First-principles data

1. CdPbSSe (R3m): DFT-PBEsol m_e* 0.60 m_e
2. stannite Cu₂HgGeTe₄: SevenNet-0 (machine-learned potential) formation energy -0.15 eV/atom
3. TiCu₄Al₃ (I4/mmm): DFT-PBEsol bulk modulus K 135 GPa
4. HfPdAgAl (F4̄3m): DFT-PBEsol atomic volume 16.6 Å³/atom
5. aluminum arsenate (AlAsO₄) (F4̄3m): BLYP G_Hill 30.94 GPa, isotropic Young's modulus in the Voigt–Reuss–Hill (VRH) scheme 84.07 GPa, elastic modulus C11 121.1 GPa, elastic modulus C12 88.36 GPa, elastic modulus C44 47.33 GPa
6. TiSiC₂ (P4̄m2), uniaxial strain ε = +2.4% along [100]: DFT-PBEsol atomic volume 11.8 Å³/atom
7. Cs₂TlCl₃ (Immm), (001) plane strained biaxially by -0.75%: DFT-HSE06 frequency of the lowest Γ-point optical mode (negative values denote imaginary frequencies) -44.30 1/cm
8. BaSe₂S (P4̄2₁m), uniaxial strain ε = -1% along [100]: rSCAN elastic strain energy 0.280 meV/atom, longitudinal stress in uniaxial tension (+) or compression (−) -0.309 GPa
9. BeOsGe (I4mm): MACE-MPA-0 (machine-learned potential) G_Hill 136.2 GPa, isotropic Young's modulus in the Voigt–Reuss–Hill (VRH) scheme 347.0 GPa, elastic modulus C11 411.0 GPa, elastic modulus C12 169.1 GPa, elastic modulus C13 159.2 GPa, elastic modulus C33 508.6 GPa
10. Mg₃HgS₄ (P4̄3m), uniaxial strain ε = -2.25% along [001]: MS0 elastic strain energy 1.241 meV/atom, longitudinal stress in uniaxial tension (+) or compression (−) -0.706 GPa
11. MoAl (P6₃/mmc): DFT-r2SCAN atomic volume 15.4 Å³/atom
12. La₂Co₂SnSi (P4mm): DFT-PBEsol (remark: doubtful: it relaxed to a cell whose proportions differ from the given one's by over 8%) formation energy -0.56 eV/atom